Computed values

crystal & symmetry & theory & result & expt. \\
\hline
Li$_{2}$VO$_{3}$ (lithium vanadium oxide) & C2/m, no. 12 & r2SCAN & net spin moment 0.00 μ_B/atom & - \\
GeTe & P63mc & optB86b-vdW & theoretical density 5.95 g/cm3 & GeTe (R3m): density = 6.2 g/cm³ (approximate) \\